A free-standing [110] nanowire (d = 0.57 nm) of intermetallic RhAl (Pm-3m, no. 221) (8 atoms per unit cell, composition Al4Rh4, T = 300 K, transport along the wire axis) was studied in PBEsol + non-self-consistent spin-orbit coupling on rescaled r²SCAN geometries (remark: not checked against measurements), where its conductance in the ballistic limit equals 2.95 G₀, its ballistic conductance normalised to cross-sectional area equals 0.916 ×10¹⁵ S/m², its ballistic conductance per unit area relative to bulk equals 2.17 and its conductivity relative to bulk at the same constant relaxation time equals 1.72.

Within RPBE on rescaled r²SCAN geometries, a free-standing [100] nanowire (d = 0.61 nm) of Cu (Fm-3m, no. 225) (temperature 300 K, axial current flow, 9 atoms in the 1D unit cell) (remark: not checked against measurements) is found to have a ballistic conductance for a Fermi level shift of -0.2 eV of 3.31 G₀, a ballistic conductance for a Fermi level shift of -0.1 eV of 4.82 G₀, a ballistic conductance for a Fermi level shift of +0.1 eV of 5.98 G₀ and a ballistic conductance for a Fermi level shift of +0.2 eV of 6.01 G₀.

A free-standing [10-10] nanowire (d = 0.81 nm) of molybdenum phosphide (MoP) (P-6m2, no. 187) (20 atoms per unit cell, composition Mo10P10, T = 300 K, transport along the wire axis) was studied in PBEsol on rescaled r²SCAN geometries (remark: not checked against measurements; partly reconstructed from the ideal cut; gapped, so only thermal carriers conduct and the value is very unsure), where its conductance in the ballistic limit equals 0.546 G₀, its ballistic conductance normalised to cross-sectional area equals 0.0834 ×10¹⁵ S/m², its ballistic conductance per unit area relative to bulk equals 0.135 and its conductivity relative to bulk at the same constant relaxation time equals 0.0235.

Within PBEsol + non-self-consistent spin-orbit coupling on rescaled r²SCAN geometries, a free-standing [110] nanowire (d = 0.6 nm) of tantalum arsenide (TaAs) (I41md, no. 109) (8 atoms per unit cell, composition Ta4As4, T = 300 K, transport along the wire axis) (remark: not checked against measurements; partly reconstructed from the ideal cut) is found to have a ballistic conductance for a Fermi level shift of -0.2 eV of 3.01 G₀, a ballistic conductance for a Fermi level shift of -0.1 eV of 3.00 G₀, a ballistic conductance for a Fermi level shift of +0.1 eV of 2.99 G₀ and a ballistic conductance for a Fermi level shift of +0.2 eV of 2.81 G₀.

A free-standing [111] nanowire (d = 0.47 nm) of Au (Fm-3m, no. 225) (temperature 300 K, axial current flow, 7 atoms in the 1D unit cell) was studied in RPBE on rescaled r²SCAN geometries (remark: not checked against measurements; very sensitive to the Fermi level), where its ballistic conductance for a Fermi level shift of -0.2 eV equals 1.61 G₀, its ballistic conductance for a Fermi level shift of -0.1 eV equals 1.99 G₀, its ballistic conductance for a Fermi level shift of +0.1 eV equals 0.693 G₀ and its ballistic conductance for a Fermi level shift of +0.2 eV equals 0.209 G₀.

A free-standing [100] nanowire (d = 0.46 nm) of molybdenum silicide (MoSi2) (I4/mmm, no. 139) (4 atoms per unit cell, composition Mo2Si2, T = 300 K, transport along the wire axis) was studied in RPBE on rescaled r²SCAN geometries (remark: not checked against measurements; functionals differ widely on its moments), where its ballistic conductance for a Fermi level shift of -0.2 eV equals 3.13 G₀, its ballistic conductance for a Fermi level shift of -0.1 eV equals 3.01 G₀, its ballistic conductance for a Fermi level shift of +0.1 eV equals 3.01 G₀ and its ballistic conductance for a Fermi level shift of +0.2 eV equals 3.35 G₀.

Within RPBE on rescaled r²SCAN geometries, a free-standing [110] nanowire (d = 0.98 nm) of intermetallic RuAl (Pm-3m, no. 221) (24 atoms per unit cell, composition Al12Ru12, T = 300 K, transport along the wire axis) (remark: not checked against measurements) is found to have a conductance in the ballistic limit of 7.28 G₀, a ballistic conductance normalised to cross-sectional area of 0.729 ×10¹⁵ S/m², a ballistic conductance per unit area relative to bulk of 0.549, a conductivity relative to bulk at the same constant relaxation time of 0.381 and a majority-spin fraction of the ballistic conductance of 43 %.

A free-standing [100] nanowire (d = 1.74 nm) of intermetallic CoAl (Pm-3m, no. 221) (60 atoms per unit cell, composition Al30Co30, T = 300 K, transport along the wire axis) was studied in RPBE on rescaled PBEsol geometries (remark: not checked against measurements; the k-mesh may miscount a channel; another spin state competes), where its ballistic conductance for a Fermi level shift of -0.2 eV equals 22.2 G₀, its ballistic conductance for a Fermi level shift of -0.1 eV equals 18.9 G₀, its ballistic conductance for a Fermi level shift of +0.1 eV equals 18.1 G₀ and its ballistic conductance for a Fermi level shift of +0.2 eV equals 18.1 G₀.

A free-standing 0.46 nm diameter [100] nanowire of Mo2N (I41/amd) (6 atoms per repeat, as Mo4N2, 300 K, current along the wire) was studied in RPBE on rescaled r²SCAN geometries (remark: not checked against measurements; run without spin, though it may be magnetic), where its conductance in the ballistic limit equals 1.88 G₀, its ballistic conductance normalised to cross-sectional area equals 0.852 ×10¹⁵ S/m², its ballistic conductance per unit area relative to bulk equals 0.923 and its conductivity relative to bulk at the same constant relaxation time equals 1.11.

Within PBEsol + non-self-consistent spin-orbit coupling on rescaled r²SCAN geometries, a free-standing [100] nanowire (d = 0.95 nm) of iridium silicide (IrSi) (Pnma, no. 62) (28 atoms per unit cell, composition Ir14Si14, T = 300 K, transport along the wire axis) (remark: not checked against measurements; very sensitive to the Fermi level) is found to have a conductance in the ballistic limit of 1.43 G₀, a ballistic conductance normalised to cross-sectional area of 0.156 ×10¹⁵ S/m², a ballistic conductance per unit area relative to bulk of 0.808 and a conductivity relative to bulk at the same constant relaxation time of 0.425.

A free-standing [10-10] nanowire (d = 0.83 nm) of tungsten carbide (WC) (P-6m2, no. 187) (26 atoms per unit cell, composition W13C13, T = 300 K, transport along the wire axis) was studied in PBEsol on rescaled r²SCAN geometries (remark: not checked against measurements; the k-mesh may miscount a channel), where its conductance in the ballistic limit equals 2.11 G₀, its ballistic conductance normalised to cross-sectional area equals 0.307 ×10¹⁵ S/m², its ballistic conductance per unit area relative to bulk equals 1.01, its conductivity relative to bulk at the same constant relaxation time equals 0.338 and its majority-spin fraction of the ballistic conductance equals 37 %.

A free-standing [100] nanowire (d = 0.46 nm) of rhodium silicide (RhSi) (P213, no. 198) (6 atoms per unit cell, composition Rh3Si3, T = 300 K, transport along the wire axis) was studied in RPBE on rescaled r²SCAN geometries (remark: not checked against measurements; partly reconstructed from the ideal cut), where its ballistic conductance for a Fermi level shift of -0.2 eV equals 2.80 G₀, its ballistic conductance for a Fermi level shift of -0.1 eV equals 2.98 G₀, its ballistic conductance for a Fermi level shift of +0.1 eV equals 3.03 G₀ and its ballistic conductance for a Fermi level shift of +0.2 eV equals 3.86 G₀.